| formula | space group | method | remark | result | measured |
|---|---|---|---|---|---|
| La4Ir6O19 | I23, No. 197 | r²SCAN | - | maximum local magnetic moment 0.63 μ_B; μ_0M 0.06 T; min(E_non-FM) − E_FM -8 meV per magnetic atom | - |
| NaV3O7 | Pmmn, No. 59 | r2SCAN+U | - | maximum local magnetic moment 0.66 μ_B; μ_0M 0.00 T; min(E_non-FM) − E_FM -8 meV per magnetic atom | - |
| V8Ga | I4/mmm, No. 139 | r²SCAN | - | maximum local magnetic moment 0.80 μ_B; μ_0M 0.00 T; spin polarization ratio at the Fermi energy (absolute value) 0.00 %; min(E_non-FM) − E_FM -11 meV per magnetic atom | - |
| La2PtSi2 | C2/m, No. 12 | r²SCAN | the magnetic order is undecided | maximum local magnetic moment 0.09 μ_B; μ_0M 0.03 T; spin polarization ratio at the Fermi energy (absolute value) 48 % | - |
| Ba4CeMn3O12 | R-3m, No. 166 | r2SCAN+U | - | maximum local magnetic moment 2.55 μ_B; μ_0M 0.00 T; min(E_non-FM) − E_FM -28 meV per magnetic atom | - |
| CoZn3 | I4/mmm | r²SCAN | - | maximum local magnetic moment 1.28 μ_B; μ_0M 0.24 T; spin polarization ratio at the Fermi energy (absolute value) 53 % | - |
| MnFe4 | Fmmm, No. 69 | revTPSS | - | maximum local magnetic moment 2.26 μ_B; μ_0M 2.02 T; spin polarization ratio at the Fermi energy (absolute value) 48 %; min(E_non-FM) − E_FM 7 meV per magnetic atom | - |
| Sc7Ga2Te2 | Imm2, No. 44 | r2SCAN+rVV10 | - | maximum local magnetic moment 0.32 μ_B; μ_0M 0.00 T; spin polarization ratio at the Fermi energy (absolute value) 0.00 %; min(E_non-FM) − E_FM -5 meV per magnetic atom | - |
| γ-Ti3O5 | - | r²SCAN | - | maximum local magnetic moment 0.51 μ_B; μ_0M 0.27 T; spin polarization ratio at the Fermi energy (absolute value) 94 %; min(E_non-FM) − E_FM 4 meV per magnetic atom | - |
| Ho6Mn23 | Fm-3m, No. 225 | r²SCAN | 4f moments left out | maximum local magnetic moment 3.81 μ_B; μ_0M 0.80 T; spin polarization ratio at the Fermi energy (absolute value) 80 % | saturation moment per atom 1.91 μB |
| Sr2CaSbO6 | P2_1/c, No. 14 | r²SCAN | - | maximum local magnetic moment 0.20 μ_B; μ_0M 0.08 T; spin polarization ratio at the Fermi energy (absolute value) 100 %; min(E_non-FM) − E_FM 19 meV per magnetic atom | - |
| Ti3ZnO | P4/mbm, No. 127 | r²SCAN | - | maximum local magnetic moment 0.38 μ_B; μ_0M 0.00 T; spin polarization ratio at the Fermi energy (absolute value) 0.00 %; min(E_non-FM) − E_FM -6 meV per magnetic atom | - |
| NiPtF6 | R-3 | r²SCAN | the magnetic order is undecided | maximum local magnetic moment 1.70 μ_B; μ_0M 0.25 T; min(E_non-FM) − E_FM 5 meV per magnetic atom | saturation moment per atom 0.136 μB (LiSbF6 type, 4.2 K, magnetization vs 1/H) |
| YTiB4 | Cmmm | r²SCAN | - | maximum local magnetic moment 0.26 μ_B; μ_0M 0.09 T; spin polarization ratio at the Fermi energy (absolute value) 31 %; min(E_non-FM) − E_FM 6 meV per magnetic atom | - |
| Heusler Co2HfGa | - | r²SCAN | - | maximum local magnetic moment 1.21 μ_B; μ_0M 0.00 T; spin polarization ratio at the Fermi energy (absolute value) 0.00 %; min(E_non-FM) − E_FM -54 meV per magnetic atom | saturation moment per atom 0.135 μB (at 4.2 or 5 K) |
| Co3Al2Si | P-3m1 | r²SCAN | - | maximum local magnetic moment 0.65 μ_B; μ_0M 0.26 T; spin polarization ratio at the Fermi energy (absolute value) 55 %; min(E_non-FM) − E_FM 9 meV per magnetic atom | - |